Computed values

crystal  space group  system  theory  remark  result
Si(100)-2×1 fully covered by F-Si-Si-F dimers  -  recoil ejection of F from the surface, outward normal impulse on an outermost fluorine atom bound to 1 surface silicon atom, 1.18 nm² simulation cell at 0 K  r2SCAN  -  initial length of the F–Si bond to the surface 1.61 Å; Bader charge on the kicked F atom before the kick -0.85 e
interstitial B at the Σ7 (321)[-111] symmetric tilt grain boundary in CsCl-type NiAl  -  1.09 solute atoms/nm²  LAK + Landauer transport  the same calculation in r2SCAN missed its lab check on pure metals' clean boundaries; may not be converged  solute-induced increase in specific grain boundary resistance 0.053 fΩ m²; specific resistance (resistance × area) 0.844 fΩ m²; mean electron reflection probability 46.8 %; Landauer conductance per unit cross-sectional area 0.5548 ×10¹⁵ S/m²
formation of Al(N(CH3)2)(CH3)Cl and SiH3CH3 from Al(CH3)2Cl and SiH3N(CH3)2 by gas-phase ligand exchange  -  -  ωB97X-D3(BJ)  -  entropy of reaction at 298 K and 1 bar -25.4 J/(mol K); zero-point energy difference (products minus reactants) 3.2 kJ mol⁻¹
InMgLi2  #225  (111) surface orientation, in-plane transport direction orthogonal to [10-1], no grain boundaries, purely diffuse surface scattering  r²SCAN + a Boltzmann size-effect model  not checked against measurements; its bulk resistivity comes from a calculation that missed its lab check  film resistivity ρ at t = 5 nm, T = 295 K 21.8 micro-ohm cm; film resistivity ρ at t = 10 nm, T = 295 K 15.4 micro-ohm cm; film resistivity ρ at t = 20 nm, T = 295 K 11.9 micro-ohm cm